Simulation summary

AlNaAs₄ (space group Pnma, no. 62), temperature: 600, bands: hse06, carriers: electrons, doping: 19 | AMSET without the carriers' screening of phonons (r2SCAN's bands fitted to HSE06's, with spin-orbit coupling) | AMSET-calculated electron mobility μe at 600 K 145 cm²/Vs | electron mobility μe at 600 K along the second-highest-mobility axis (AMSET) 154 cm²/Vs | POP share of the total electron scattering rate at 600 K (pure crystal) 91 % | inverse electron lifetime due to polar phonons in the impurity-free crystal at 600 K 57.9 per ps | μe (n = 10¹⁹ cm⁻³, 600 K, AMSET) 116 cm²/Vs | electrical conductivity at an electron concentration of 10¹⁹ cm⁻³ and 600 K (AMSET) 186 S/cm
BeZnSb4 (space group P41), temperature: 600, bands: hse06, carriers: electrons, doping: 19 | AMSET without the carriers' screening of phonons (r2SCAN's bands fitted to HSE06's, with spin-orbit coupling) | AMSET-calculated electron mobility μe at 600 K 200 cm²/Vs | electron mobility μe at 600 K along the second-highest-mobility axis (AMSET) 258 cm²/Vs | POP share of the total electron scattering rate at 600 K (pure crystal) 85 % | inverse electron lifetime due to polar phonons in the impurity-free crystal at 600 K 9.3 per ps | μe (n = 10¹⁹ cm⁻³, 600 K, AMSET) 90 cm²/Vs | electrical conductivity at an electron concentration of 10¹⁹ cm⁻³ and 600 K (AMSET) 145 S/cm
Cu₂PbO₂ (space group C2/c, no. 15), temperature: 600, bands: hse06, carriers: electrons, doping: 19 | AMSET without the carriers' screening of phonons (r2SCAN's bands fitted to HSE06's, with spin-orbit coupling) | AMSET-calculated electron mobility μe at 600 K 20 cm²/Vs | electron mobility μe at 600 K along the second-highest-mobility axis (AMSET) 19 cm²/Vs | POP share of the total electron scattering rate at 600 K (pure crystal) 99 % | inverse electron lifetime due to polar phonons in the impurity-free crystal at 600 K 198.6 per ps | μe (n = 10¹⁹ cm⁻³, 600 K, AMSET) 18 cm²/Vs | electrical conductivity at an electron concentration of 10¹⁹ cm⁻³ and 600 K (AMSET) 29 S/cm
NaLaSn3Te5 (space group R3m), temperature: 600, bands: hse06, carriers: electrons, doping: 19 | AMSET without the carriers' screening of phonons (r2SCAN's bands fitted to HSE06's, with spin-orbit coupling) | AMSET-calculated electron mobility μe at 600 K 11 cm²/Vs | electron mobility μe at 600 K along the second-highest-mobility axis (AMSET) 16 cm²/Vs | POP share of the total electron scattering rate at 600 K (pure crystal) 89 % | inverse electron lifetime due to polar phonons in the impurity-free crystal at 600 K 198.2 per ps | μe (n = 10¹⁹ cm⁻³, 600 K, AMSET) 11 cm²/Vs | electrical conductivity at an electron concentration of 10¹⁹ cm⁻³ and 600 K (AMSET) 18 S/cm
AuNa₂P (space group Cmcm, no. 63), temperature: 600, bands: hse06, carriers: electrons, doping: 19 | AMSET without the carriers' screening of phonons (r2SCAN's bands fitted to HSE06's, with spin-orbit coupling) | AMSET-calculated electron mobility μe at 600 K 79 cm²/Vs | electron mobility μe at 600 K along the second-highest-mobility axis (AMSET) 29 cm²/Vs | POP share of the total electron scattering rate at 600 K (pure crystal) 97 % | inverse electron lifetime due to polar phonons in the impurity-free crystal at 600 K 102.3 per ps | μe (n = 10¹⁹ cm⁻³, 600 K, AMSET) 70 cm²/Vs | electrical conductivity at an electron concentration of 10¹⁹ cm⁻³ and 600 K (AMSET) 113 S/cm
Cd₅Te₄S (space group R3m, no. 160) | AMSET without the carriers' screening of phonons (r2SCAN's bands fitted to HSE06's, with spin-orbit coupling) | AMSET-calculated electron mobility μe at 600 K 137 cm²/Vs | peak n-type thermoelectric power factor S²σ at 600 K from AMSET 3.3 μW/(cm K²) | Seebeck coefficient calculated with AMSET at 600 K and an electron concentration of 10¹⁹ cm⁻³ -147 uV/K | ZT at optimal n-type doping (T = 600 K, assumed κL) 0.18 | electron mobility μe at 600 K along the second-highest-mobility axis (AMSET) 137 cm²/Vs | inverse electron lifetime due to polar phonons in the impurity-free crystal at 600 K 77.2 per ps
half-Heusler BiRhTi, temperature: 600, carriers: electrons, doping: 19 | AMSET, without screening, in r2SCAN with spin-orbit coupling | AMSET-calculated electron mobility μe at 600 K 7 cm²/Vs | Seebeck coefficient calculated with AMSET at 600 K and an electron concentration of 10¹⁹ cm⁻³ -599 uV/K | peak n-type thermoelectric power factor S²σ at 600 K from AMSET 40.3 μW/(cm K²)
PdBr2 (space group R-3) | AMSET without the carriers' screening of phonons (r2SCAN's bands fitted to HSE06's, with spin-orbit coupling) | AMSET-calculated electron mobility μe at 600 K 4 cm²/Vs | peak n-type thermoelectric power factor S²σ at 600 K from AMSET 5.5 μW/(cm K²) | Seebeck coefficient calculated with AMSET at 600 K and an electron concentration of 10¹⁹ cm⁻³ -549 uV/K | ZT at optimal n-type doping (T = 600 K, assumed κL) 0.29 | electron mobility μe at 600 K along the second-highest-mobility axis (AMSET) 3 cm²/Vs | inverse electron lifetime due to polar phonons in the impurity-free crystal at 600 K 101.8 per ps
monoclinic Cu₂GeS₃ | AMSET without the carriers' screening of phonons (r2SCAN's bands fitted to HSE06's, with spin-orbit coupling) | AMSET-calculated electron mobility μe at 600 K 229 cm²/Vs | Seebeck coefficient calculated with AMSET at 600 K and an electron concentration of 10¹⁹ cm⁻³ -202 uV/K | electron mobility μe at 600 K along the second-highest-mobility axis (AMSET) 205 cm²/Vs | inverse electron lifetime due to polar phonons in the impurity-free crystal at 600 K 23.6 per ps | POP share of the total electron scattering rate at 600 K (pure crystal) 86 % | electrical conductivity at an electron concentration of 10¹⁹ cm⁻³ and 600 K (AMSET) 205 S/cm
In₄Se₃ (space group Pnnm, no. 58), temperature: 600, bands: hse06, carriers: electrons, doping: 19 | AMSET without the carriers' screening of phonons (r2SCAN's bands fitted to HSE06's, with spin-orbit coupling) | AMSET-calculated electron mobility μe at 600 K 112 cm²/Vs | electron mobility μe at 600 K along the second-highest-mobility axis (AMSET) 106 cm²/Vs | POP share of the total electron scattering rate at 600 K (pure crystal) 98 % | inverse electron lifetime due to polar phonons in the impurity-free crystal at 600 K 89.4 per ps | μe (n = 10¹⁹ cm⁻³, 600 K, AMSET) 104 cm²/Vs | electrical conductivity at an electron concentration of 10¹⁹ cm⁻³ and 600 K (AMSET) 166 S/cm
NaTl6In7S14 (space group R-3), temperature: 600, bands: hse06, carriers: electrons, doping: 19 | AMSET without the carriers' screening of phonons (r2SCAN's bands fitted to HSE06's, with spin-orbit coupling) | AMSET-calculated electron mobility μe at 600 K 29 cm²/Vs | electron mobility μe at 600 K along the second-highest-mobility axis (AMSET) 25 cm²/Vs | POP share of the total electron scattering rate at 600 K (pure crystal) 98 % | inverse electron lifetime due to polar phonons in the impurity-free crystal at 600 K 194.2 per ps | μe (n = 10¹⁹ cm⁻³, 600 K, AMSET) 27 cm²/Vs | electrical conductivity at an electron concentration of 10¹⁹ cm⁻³ and 600 K (AMSET) 44 S/cm
KBaBi (space group Pnma), temperature: 600, bands: hse06, carriers: electrons, doping: 19 | AMSET without the carriers' screening of phonons (r2SCAN's bands fitted to HSE06's, with spin-orbit coupling) | AMSET-calculated electron mobility μe at 600 K 83 cm²/Vs | electron mobility μe at 600 K along the second-highest-mobility axis (AMSET) 87 cm²/Vs | POP share of the total electron scattering rate at 600 K (pure crystal) 99 % | inverse electron lifetime due to polar phonons in the impurity-free crystal at 600 K 136.0 per ps | μe (n = 10¹⁹ cm⁻³, 600 K, AMSET) 66 cm²/Vs | electrical conductivity at an electron concentration of 10¹⁹ cm⁻³ and 600 K (AMSET) 105 S/cm
InCsSb₂As₂ (space group C222₁, no. 20), temperature: 600, bands: hse06, carriers: electrons, doping: 19 | AMSET without the carriers' screening of phonons (r2SCAN's bands fitted to HSE06's, with spin-orbit coupling) | AMSET-calculated electron mobility μe at 600 K 27 cm²/Vs | electron mobility μe at 600 K along the second-highest-mobility axis (AMSET) 27 cm²/Vs | POP share of the total electron scattering rate at 600 K (pure crystal) 92 % | inverse electron lifetime due to polar phonons in the impurity-free crystal at 600 K 103.6 per ps | μe (n = 10¹⁹ cm⁻³, 600 K, AMSET) 23 cm²/Vs | electrical conductivity at an electron concentration of 10¹⁹ cm⁻³ and 600 K (AMSET) 37 S/cm
AlGaTl₂Te₄ (space group I4̄2m, no. 121), temperature: 600, bands: hse06, carriers: electrons, doping: 19 | AMSET without the carriers' screening of phonons (r2SCAN's bands fitted to HSE06's, with spin-orbit coupling) | AMSET-calculated electron mobility μe at 600 K 13 cm²/Vs | electron mobility μe at 600 K along the second-highest-mobility axis (AMSET) 12 cm²/Vs | POP share of the total electron scattering rate at 600 K (pure crystal) 96 % | inverse electron lifetime due to polar phonons in the impurity-free crystal at 600 K 254.0 per ps | μe (n = 10¹⁹ cm⁻³, 600 K, AMSET) 13 cm²/Vs | electrical conductivity at an electron concentration of 10¹⁹ cm⁻³ and 600 K (AMSET) 20 S/cm
PbGeS₂ (space group P2₁/c, no. 14), temperature: 600, bands: hse06, carriers: electrons, doping: 19 | AMSET without the carriers' screening of phonons (r2SCAN's bands fitted to HSE06's, with spin-orbit coupling) | AMSET-calculated electron mobility μe at 600 K 20 cm²/Vs | electron mobility μe at 600 K along the second-highest-mobility axis (AMSET) 19 cm²/Vs | POP share of the total electron scattering rate at 600 K (pure crystal) 97 % | inverse electron lifetime due to polar phonons in the impurity-free crystal at 600 K 171.9 per ps | μe (n = 10¹⁹ cm⁻³, 600 K, AMSET) 19 cm²/Vs | electrical conductivity at an electron concentration of 10¹⁹ cm⁻³ and 600 K (AMSET) 30 S/cm
Sn₂Na₂Rb₂Sb₂BrCl (space group P3̄m1, no. 164) | AMSET without the carriers' screening of phonons (r2SCAN's bands fitted to HSE06's, with spin-orbit coupling) | AMSET-calculated electron mobility μe at 600 K 30 cm²/Vs | peak n-type thermoelectric power factor S²σ at 600 K from AMSET 26.4 μW/(cm K²) | Seebeck coefficient calculated with AMSET at 600 K and an electron concentration of 10¹⁹ cm⁻³ -438 uV/K | ZT at optimal n-type doping (T = 600 K, assumed κL) 0.94 | electron mobility μe at 600 K along the second-highest-mobility axis (AMSET) 43 cm²/Vs | inverse electron lifetime due to polar phonons in the impurity-free crystal at 600 K 137.9 per ps
TaAuCu₂Te₄ (space group P4̄2m, no. 111), temperature: 600, bands: hse06, carriers: electrons, doping: 19 | AMSET without the carriers' screening of phonons (r2SCAN's bands fitted to HSE06's, with spin-orbit coupling) | AMSET-calculated electron mobility μe at 600 K 37 cm²/Vs | electron mobility μe at 600 K along the second-highest-mobility axis (AMSET) 43 cm²/Vs | POP share of the total electron scattering rate at 600 K (pure crystal) 83 % | inverse electron lifetime due to polar phonons in the impurity-free crystal at 600 K 32.8 per ps | μe (n = 10¹⁹ cm⁻³, 600 K, AMSET) 25 cm²/Vs | electrical conductivity at an electron concentration of 10¹⁹ cm⁻³ and 600 K (AMSET) 41 S/cm
In4TeSe2 (space group Pnnm), temperature: 600, bands: hse06, carriers: electrons, doping: 19 | AMSET without the carriers' screening of phonons (r2SCAN's bands fitted to HSE06's, with spin-orbit coupling) | AMSET-calculated electron mobility μe at 600 K 102 cm²/Vs | electron mobility μe at 600 K along the second-highest-mobility axis (AMSET) 99 cm²/Vs | POP share of the total electron scattering rate at 600 K (pure crystal) 97 % | inverse electron lifetime due to polar phonons in the impurity-free crystal at 600 K 91.5 per ps | μe (n = 10¹⁹ cm⁻³, 600 K, AMSET) 99 cm²/Vs | electrical conductivity at an electron concentration of 10¹⁹ cm⁻³ and 600 K (AMSET) 158 S/cm
Ge₃TeSe₂ (space group P3m1, no. 156), temperature: 600, bands: hse06, carriers: electrons, doping: 19 | AMSET without the carriers' screening of phonons (r2SCAN's bands fitted to HSE06's, with spin-orbit coupling) | AMSET-calculated electron mobility μe at 600 K 152 cm²/Vs | electron mobility μe at 600 K along the second-highest-mobility axis (AMSET) 114 cm²/Vs | POP share of the total electron scattering rate at 600 K (pure crystal) 78 % | inverse electron lifetime due to polar phonons in the impurity-free crystal at 600 K 40.6 per ps | μe (n = 10¹⁹ cm⁻³, 600 K, AMSET) 143 cm²/Vs | electrical conductivity at an electron concentration of 10¹⁹ cm⁻³ and 600 K (AMSET) 230 S/cm
Rh₂ZnSe₄ (space group Fd3̄m, no. 227), temperature: 600, carriers: electrons, doping: 19 | AMSET, without screening, in r2SCAN with spin-orbit coupling | AMSET-calculated electron mobility μe at 600 K 262 cm²/Vs | Seebeck coefficient calculated with AMSET at 600 K and an electron concentration of 10¹⁹ cm⁻³ -428 uV/K
Ni₂Ag₃LiO₆ (space group C2/m, no. 12), temperature: 600, bands: hse06, carriers: electrons, doping: 19 | AMSET without the carriers' screening of phonons (r2SCAN's bands fitted to HSE06's, with spin-orbit coupling) | AMSET-calculated electron mobility μe at 600 K 80 cm²/Vs | electron mobility μe at 600 K along the second-highest-mobility axis (AMSET) 91 cm²/Vs | POP share of the total electron scattering rate at 600 K (pure crystal) 95 % | inverse electron lifetime due to polar phonons in the impurity-free crystal at 600 K 34.7 per ps | μe (n = 10¹⁹ cm⁻³, 600 K, AMSET) 59 cm²/Vs | electrical conductivity at an electron concentration of 10¹⁹ cm⁻³ and 600 K (AMSET) 94 S/cm
Al₂Ag₂Te₃S (space group C2, no. 5) | AMSET without the carriers' screening of phonons (r2SCAN's bands fitted to HSE06's, with spin-orbit coupling) | AMSET-calculated electron mobility μe at 600 K 132 cm²/Vs | peak n-type thermoelectric power factor S²σ at 600 K from AMSET 5.7 μW/(cm K²) | Seebeck coefficient calculated with AMSET at 600 K and an electron concentration of 10¹⁹ cm⁻³ -190 uV/K | ZT at optimal n-type doping (T = 600 K, assumed κL) 0.28 | electron mobility μe at 600 K along the second-highest-mobility axis (AMSET) 129 cm²/Vs | inverse electron lifetime due to polar phonons in the impurity-free crystal at 600 K 59.8 per ps
Th3P4-type Th₃As₄, temperature: 600, bands: hse06, carriers: electrons, doping: 19 | AMSET without the carriers' screening of phonons (r2SCAN's bands fitted to HSE06's, with spin-orbit coupling) | AMSET-calculated electron mobility μe at 600 K 104 cm²/Vs | electron mobility μe at 600 K along the second-highest-mobility axis (AMSET) 104 cm²/Vs | POP share of the total electron scattering rate at 600 K (pure crystal) 98 % | inverse electron lifetime due to polar phonons in the impurity-free crystal at 600 K 47.2 per ps | μe (n = 10¹⁹ cm⁻³, 600 K, AMSET) 95 cm²/Vs | electrical conductivity at an electron concentration of 10¹⁹ cm⁻³ and 600 K (AMSET) 153 S/cm
Zn₂HgS₃ (space group Fdd2, no. 43) | AMSET without the carriers' screening of phonons (r2SCAN's bands fitted to HSE06's, with spin-orbit coupling) | AMSET-calculated electron mobility μe at 600 K 68 cm²/Vs | peak n-type thermoelectric power factor S²σ at 600 K from AMSET 3.1 μW/(cm K²) | Seebeck coefficient calculated with AMSET at 600 K and an electron concentration of 10¹⁹ cm⁻³ -179 uV/K | ZT at optimal n-type doping (T = 600 K, assumed κL) 0.16 | electron mobility μe at 600 K along the second-highest-mobility axis (AMSET) 65 cm²/Vs | inverse electron lifetime due to polar phonons in the impurity-free crystal at 600 K 128.3 per ps
CdTe₂ (space group Pbca, no. 61), temperature: 600, bands: hse06, carriers: electrons, doping: 19 | AMSET without the carriers' screening of phonons (r2SCAN's bands fitted to HSE06's, with spin-orbit coupling) | AMSET-calculated electron mobility μe at 600 K 19 cm²/Vs | electron mobility μe at 600 K along the second-highest-mobility axis (AMSET) 18 cm²/Vs | POP share of the total electron scattering rate at 600 K (pure crystal) 93 % | inverse electron lifetime due to polar phonons in the impurity-free crystal at 600 K 147.4 per ps | μe (n = 10¹⁹ cm⁻³, 600 K, AMSET) 18 cm²/Vs | electrical conductivity at an electron concentration of 10¹⁹ cm⁻³ and 600 K (AMSET) 28 S/cm
Pt₄SrAs₆ (space group R3̄, no. 148), temperature: 600, bands: hse06, carriers: electrons, doping: 19 | AMSET without the carriers' screening of phonons (r2SCAN's bands fitted to HSE06's, with spin-orbit coupling) | AMSET-calculated electron mobility μe at 600 K 158 cm²/Vs | electron mobility μe at 600 K along the second-highest-mobility axis (AMSET) 166 cm²/Vs | POP share of the total electron scattering rate at 600 K (pure crystal) 93 % | inverse electron lifetime due to polar phonons in the impurity-free crystal at 600 K 29.3 per ps | μe (n = 10¹⁹ cm⁻³, 600 K, AMSET) 129 cm²/Vs | electrical conductivity at an electron concentration of 10¹⁹ cm⁻³ and 600 K (AMSET) 207 S/cm
TaAu₂CuTe₄ (space group P4̄2c, no. 112) | AMSET without the carriers' screening of phonons (r2SCAN's bands fitted to HSE06's, with spin-orbit coupling) | AMSET-calculated electron mobility μe at 600 K 18 cm²/Vs | peak n-type thermoelectric power factor S²σ at 600 K from AMSET 11.2 μW/(cm K²) | Seebeck coefficient calculated with AMSET at 600 K and an electron concentration of 10¹⁹ cm⁻³ -441 uV/K | ZT at optimal n-type doping (T = 600 K, assumed κL) 0.50 | electron mobility μe at 600 K along the second-highest-mobility axis (AMSET) 21 cm²/Vs | inverse electron lifetime due to polar phonons in the impurity-free crystal at 600 K 51.0 per ps
Mg2HgZnSb4 (space group Pc), temperature: 600, bands: hse06, carriers: electrons, doping: 19 | AMSET without the carriers' screening of phonons (r2SCAN's bands fitted to HSE06's, with spin-orbit coupling) | AMSET-calculated electron mobility μe at 600 K 124 cm²/Vs | electron mobility μe at 600 K along the second-highest-mobility axis (AMSET) 130 cm²/Vs | POP share of the total electron scattering rate at 600 K (pure crystal) 93 % | inverse electron lifetime due to polar phonons in the impurity-free crystal at 600 K 47.0 per ps | μe (n = 10¹⁹ cm⁻³, 600 K, AMSET) 109 cm²/Vs | electrical conductivity at an electron concentration of 10¹⁹ cm⁻³ and 600 K (AMSET) 174 S/cm
AuAgSiSe₃ (space group Cc, no. 9) | AMSET without the carriers' screening of phonons (r2SCAN's bands fitted to HSE06's, with spin-orbit coupling) | AMSET-calculated electron mobility μe at 600 K 34 cm²/Vs | Seebeck coefficient calculated with AMSET at 600 K and an electron concentration of 10¹⁹ cm⁻³ -290 uV/K | electron mobility μe at 600 K along the second-highest-mobility axis (AMSET) 27 cm²/Vs | inverse electron lifetime due to polar phonons in the impurity-free crystal at 600 K 92.5 per ps | POP share of the total electron scattering rate at 600 K (pure crystal) 88 % | AMSET peak σS² along the most favourable axis divided by σS² along the least favourable axis at equal n-type doping and 600 K 1.8
In₂TlRbSe₄ (space group P4/nbm, no. 125), temperature: 600, bands: hse06, carriers: electrons, doping: 19 | AMSET without the carriers' screening of phonons (r2SCAN's bands fitted to HSE06's, with spin-orbit coupling) | AMSET-calculated electron mobility μe at 600 K 19 cm²/Vs | electron mobility μe at 600 K along the second-highest-mobility axis (AMSET) 16 cm²/Vs | POP share of the total electron scattering rate at 600 K (pure crystal) 99 % | inverse electron lifetime due to polar phonons in the impurity-free crystal at 600 K 319.5 per ps | μe (n = 10¹⁹ cm⁻³, 600 K, AMSET) 18 cm²/Vs | electrical conductivity at an electron concentration of 10¹⁹ cm⁻³ and 600 K (AMSET) 29 S/cm
HgAg₂SiTe₄ (space group I4̄, no. 82), temperature: 600, bands: hse06, carriers: electrons, doping: 19 | AMSET without the carriers' screening of phonons (r2SCAN's bands fitted to HSE06's, with spin-orbit coupling) | AMSET-calculated electron mobility μe at 600 K 283 cm²/Vs | electron mobility μe at 600 K along the second-highest-mobility axis (AMSET) 274 cm²/Vs | POP share of the total electron scattering rate at 600 K (pure crystal) 95 % | inverse electron lifetime due to polar phonons in the impurity-free crystal at 600 K 50.8 per ps | μe (n = 10¹⁹ cm⁻³, 600 K, AMSET) 180 cm²/Vs | electrical conductivity at an electron concentration of 10¹⁹ cm⁻³ and 600 K (AMSET) 288 S/cm
ZrBaTe₃ (space group Pnma, no. 62), temperature: 600, bands: hse06, carriers: electrons, doping: 19 | AMSET without the carriers' screening of phonons (r2SCAN's bands fitted to HSE06's, with spin-orbit coupling) | AMSET-calculated electron mobility μe at 600 K 35 cm²/Vs | electron mobility μe at 600 K along the second-highest-mobility axis (AMSET) 31 cm²/Vs | POP share of the total electron scattering rate at 600 K (pure crystal) 98 % | inverse electron lifetime due to polar phonons in the impurity-free crystal at 600 K 166.7 per ps | μe (n = 10¹⁹ cm⁻³, 600 K, AMSET) 35 cm²/Vs | electrical conductivity at an electron concentration of 10¹⁹ cm⁻³ and 600 K (AMSET) 60 S/cm